compound  functional  remark  result
gas-phase abstraction Ru(C2H5)Cp(CO)2 + O → Ru(C2H4)Cp(CO)2 + OH  ωB97M-V//ωB97X-D3(BJ)  this method missed its lab check on activation energies  activation enthalpy at 298 K (from separated reactants, triplet path) 1.9 kJ/mol
In(CH₃)₃ + GeH₄ → InH(CH₃)₂ + GeH₃CH₃ (gas-phase ligand exchange)  PBE0-D3(BJ)//ωB97X-D3(BJ)  not checked against measurements  activation enthalpy at 298 K (from separated reactants, singlet path) 131.3 kJ/mol